{"formula": "Al₁₂Cr", "sg": "Im3̄, No. 204", "xc": "SevenNet-l3i5 (machine-learned potential)", "bulk modulus [GPa]": 93}